TS of the protolysis WCl5(g) + CH3C(O)OH(g) → W(CH3C(O)O)Cl4(g) + HCl(g), reaction path with 2S+1 = 2
functional: ωB97X-D3(BJ)
W-Cl distance (breaking bond): 2.72 Å
W-Cl Mayer bond order (breaking bond): 0.35
H-O distance (breaking bond): 4.04 Å
H-O Mayer bond order (breaking bond): 0.00
W-O distance (forming bond): 1.84 Å
W-O Mayer bond order (forming bond): 1.16

α-quartz SiO2(10-10) with 7.6 vicinal silanols per nm², band of the O-H stretch of weakly hydrogen-bonded OH bonded to Si (one mode per cell) at the reacting site before the step O-H* + SiMe3(NMe2) → O-SiMe3* + HNMe2, 1.3 nm² cell
functional: rev-vdW-DF2
remark: such values missed their lab check in r2SCAN+rVV10
harmonic wavenumber: 3468 cm-1

Sn–O bond-breaking reaction of H3PO4 with the Sn(CH3)(OH)2-OSn(OH)2CH3 cluster (Sn-oxo photoresist model) in water, 3 additional explicit water molecules, 1 M etchant, pathway in which the metal first binds the incoming group
functional: B3LYP-D4/C-PCM
remark: this method missed its lab check; a deeper minimum may come first, from which it would be higher; rough, as its top isn't a saddle; the metal has fewer neighbors than in many solids, so may react far more easily than its film; the metal may hold too few waters; ωB97M-V's barriers on metals are below measured ones; forms with a further bridge, which can be much lower, were left out
Gibbs energy rise at 25 °C (between the two points that set ωB97M-V's barrier): 21.3 kJ/mol

tetragonal GeO2, Fe_Ge, charge 0, spin 1, about D2h symmetry, nucleus: O with 1 Fe at 1.87 Å and 2 Ge at 1.87 to 1.91 Å, 1.87 Å from the atom with the most spin, mean of 4 alike
functional: r2SCAN on HSE06 geometries
remark: in a test radical the isotropic part was over 25% off the all-electron value
isotropic ¹⁷O hyperfine coupling a: -3.02 MHz
axial ¹⁷O hyperfine coupling b (A∥ = a + 2b): -6.51 MHz

HfZrO4 (Pc), Au on Hf's site, net spin 1 μB at charge -2 and 0 μB at charge -3
functional: HISS
remark: it has rearranged away from the named sites; one vibration describes it poorly; such values missed their lab check
Huang Rhys factor (charge -2, from the geometry of charge -3): 99
effective phonon energy (charge -2, along the -2/-3 configuration coordinate): 17 meV
Huang Rhys factor (charge -3, from the geometry of charge -2): 79
effective phonon energy (charge -3, along the -2/-3 configuration coordinate): 16 meV
emission width at 0 K (electron capture at charge -2): 0.39 eV

fluorine incorporated in place of oxygen in an amorphous oxide of In, Ga and Zn in the atomic ratio 1:3:6, site: O, original bond lengths: O–Ga 1.87 and 1.95 Å, O–Zn 1.99 and 2.33 Å
functional: HISS
remark: a learned potential made the glass; not checked against measurements; one site in one model
Fermi level, counted upwards from the conduction band minimum, at which the ion takes two electrons and parts into a neutral O vacancy and a distant ion (charge +1): 0.12 eV

complex of one oxygen vacancy and 2 hydrogen atoms near the interface of Al2O3 on the cation-terminated In0.5Ga0.5As(001) surface, distance into In0.5Ga0.5As from interface 1: 0.1 Å (upper cation-terminated (001) face of In0.5Ga0.5As, Al2O3 overlayer)
functional: HISS
remark: one site in one model; shallow levels aren't counted
stable charge with the Fermi level at the VBM of In0.5Ga0.5As: 2 e
stable charge with the Fermi level at the CBM of In0.5Ga0.5As: 0.00 e

Ru (P6_3/mmc), interstitial B paired with Cu substituting for Ru, 96-atom host supercell
functional: r2SCAN
remark: not checked against measurements
binding energy (of the most stable configuration found, positive if they attract): 0.237 eV

gas-phase ligand-exchange reaction TaH(CH3)3Cl + AlH3 → TaH2(CH3)3 + AlH2Cl
functional: collision-limit rate theory on PW6B95-D3(BJ)//ωB97X-D3(BJ)
remark: not checked against measurements; no saddle was found, and the real rate may be far lower; the pair may be trapped as a complex
log10 of an upper bound on the rate constant in cm³ molecule⁻¹ s⁻¹ (100 °C, high-pressure limit): -10.4
log10 of an upper bound on the rate constant in cm³ molecule⁻¹ s⁻¹ (200 °C, high-pressure limit): -9.9
log10 of an upper bound on the rate constant in cm³ molecule⁻¹ s⁻¹ (300 °C, high-pressure limit): -9.7
log10 of an upper bound on the rate constant in cm³ molecule⁻¹ s⁻¹ (400 °C, high-pressure limit): -9.5

amorphous In-Ga oxide (In:Ga = 2:1), O atom (bonded to 3 In and 1 Ga at 1.84 to 2.34 Å), defect-free, quenched sample 6
functional: r2SCAN with semicore states
remark: such values missed their lab check; a learned potential made the glass
quadrupole coupling C_Q of ¹⁷O: -2.92 MHz

bare GaN(10-10) slab with one Mg replacing the nearest like top-layer atom that is not bonded to the active site, reaction Ga(CH3)3(g) → Ga(CH3)2* + CH3* (dissociative adsorption; Ga(CH3)2 goes to the N atom and CH3 to the Ga atom) at two bonded surface atoms (bare Ga and bare N), surface supercell of 1.32 nm²
functional: transition-state theory on HSE06-D3(BJ)//r2SCAN+rVV10
remark: r2SCAN+rVV10 missed its lab check on barriers; a lower path may exist
log10 of the rate constant of crossing the barrier in s⁻¹ (from the adsorbed state, 700 °C): 12.4
log10 of the rate constant of crossing the barrier in s⁻¹ (from the adsorbed state, 900 °C): 12.5
log10 of the rate constant of crossing the barrier in s⁻¹ (from the adsorbed state, 1100 °C): 12.5

hydroxylated (-111) facet of m-HfO2 bearing 2.3 terminal and 2.3 bridging OH groups plus 2.3 adsorbed H2O per nm², surface Hf atom (bonded to 7 O, and to F of the adsorbate; 2.4 Å below the adsorbate-free surface's top heavy atom) beside intact adsorbed MoF6, adsorbate coverage of 0.76 per nm²
functional: HSE06 ΔSCF on r2SCAN+rVV10 geometries
remark: its lab check passed, but had no case like this; its calibration, in a metal, may not carry over; a bond of the surface opens; less sure for a transition metal in a compound
core-level Hf 4f7/2 binding energy (from the vacuum level of the adsorbate-free surface, calibrated to one measured line): 21.39 eV

solid Y2(OtBu)2(C5H5)4, molecular crystal, space group P21/c, Z = 2 in the primitive cell, hypothetical structure based on the Er analogue
functional: rev-vdW-DF2
mean Y-O bond length: 2.272 Å
mean Y-C bond length: 2.689 Å
mean bridged Y-Y distance: 3.507 Å
shortest intermolecular C-H contact: 2.68 Å
shortest intermolecular C-C contact: 3.29 Å
shortest intermolecular H-H contact: 2.22 Å

gaseous C3H8, name: propane
functional: binary-encounter-Bethe (BEB) theory on G0W0 levels//ωB97X-D3(BJ)
remark: not checked against measurements
electron energy at the peak of the ionization cross section: 73 eV

wurtzite AlN with 8.33% Ca and 8.33% Zr on the cation sublattice, biaxially strained (-1%) (0001) film, single Al40Ca4Zr4N48 SQS, coherent polarization reversal through the layered hexagonal phase
functional: r2SCAN
remark: the same calculation in r2SCAN+rVV10 missed its lab check; real films switch at far lower fields
intrinsic coercive field from the path's steepest slope (forward): 35.6 MV/cm
intrinsic coercive field from the path's steepest slope (backward): 34.3 MV/cm

cubic Y2O3 (Ia-3), Zr_Y-Ca_Y complex, charge -1, spin 1/2, on the Y site with 6 O at a mean 2.28 Å and the Y site with 6 O at a mean 2.28 Å, about C1 symmetry, nucleus: Ca with 6 O at 2.35 to 2.44 Å, part of the defect, 3.57 Å from the atom with the most spin
functional: DD-PBE0 on HSE06 geometries
remark: the isotropic part lacks core polarization
isotropic ⁴³Ca hyperfine coupling a: -0.42 MHz
axial ⁴³Ca hyperfine coupling b (A∥ = a + 2b): -0.04 MHz

the reaction SiO* → O* + Si* on Si-terminated Mo3Si(110) precovered with 11.8 O per nm², 1.35 nm² cell
functional: harmonic transition-state theory on rev-vdW-DF2
remark: this method missed its lab check on clean surfaces' barriers; the layer has a lower arrangement that the search missed; the barrier may be too high, as the path starts above the reactants' lowest state; the saddle has no imaginary mode on a rigid slab; the surface itself rearranges; the layer rearranges into a higher form than its reference, and a lower one may exist; any barrier to entering the layer is left out
log10 of the reaction probability per collision from the gas (300 °C, if the layer doesn't block it): 0.0

defect complex of N_O and H near the interface of amorphous SiO2 on amorphous InGaZnO4, in the amorphous InGaZnO4, 1.3 Å away from interface 1
functional: r2SCAN
remark: one site in one model; shallow levels aren't counted; the passivant doesn't stay bonded at the defect; includes a wider rearrangement of the stack; a more oxidized form may be more stable
stable charge with the Fermi level at the VBM of amorphous InGaZnO4: 6 e
stable charge with the Fermi level at the CBM of amorphous InGaZnO4: 0.00 e

free-standing (001) slab of antipolar orthorhombic (Pbca) ZrO2 with 2 cation layers, Miller indices referred to a 10.1 × 5.3 × 5.1 Å cell, clean surface
functional: PBEsol on r2SCAN+rVV10 geometries
remark: not checked against measurements; the film left that phase as it relaxed, and what it became depends on the search
excess energy per surface area (mean of both faces, relative to the crystal): 1.128 J/m²
energy relative to the bulk monoclinic (P21/c) phase: 973.4 meV per cation

bond scission of adsorbed CH3F that gives CH3* and F* on rhodium (100)
functional: harmonic transition-state theory on optB88-vdW//rev-vdW-DF2
remark: the same calculation in rev-vdW-DF2 missed its lab check on barriers; a lower path, on which other bonds change too, may exist
log10 of the forward rate constant in s⁻¹ (200 °C): -0.3
log10 of the forward rate constant in s⁻¹ (300 °C): 2.0
log10 of the forward rate constant in s⁻¹ (400 °C): 3.6
log10 of the backward rate constant in s⁻¹ (300 °C, per site at unit coverages): -3.5
log10 of the reaction probability per collision from the gas (300 °C): -9.8

N-vacancy–2H complex near the interface of an Al2O3 overlayer on GaN(0001), d = 4.1 Å into GaN, interface 1: Ga-polar GaN(0001)/Al2O3
functional: r2SCAN
remark: one site in one model; a metastable level in HSE06; the same calculation in HSE06 missed its lab check
transition level above valence band of GaN (+3/+2): 1.18 eV

Au/1T-HfSe2 monolayer (single adatom)
functional: transition-state theory on PBEsol with r2SCAN+rVV10's prefactor
remark: the same calculation in r2SCAN+rVV10 missed its lab check on barriers
rate per path of hopping in the easiest direction (25 °C): 7e+07 s⁻¹
rate per path of hopping in the easiest direction (100 °C): 5.6e+08 s⁻¹
rate per path of hopping in the easiest direction (250 °C): 6.2e+09 s⁻¹
rate per path of hopping in the easiest direction (400 °C): 2.3e+10 s⁻¹

GaF3(01-12) at its fivefold site, reaction Ga* + 3 F* + CF3COOH(g) → Ga vacancy + GaF2(CF3COO)(g) + HF(g) at a top Ga atom (originally bonded to 5 F), 2.01 nm² cell
functional: ωB97M-V//r2SCAN+rVV10
remark: r2SCAN+rVV10 missed its lab check on which materials etch
overall reaction energy per atom removed: 4.23 eV

GaSb(110) surface without adsorbates, reaction GaCl(g) → GaCl* (adsorption of a growth species), surface supercell of 1.58 nm²
functional: r2SCAN+rVV10
remark: not checked against measurements
adsorption energy (negative if bound): -1.37 eV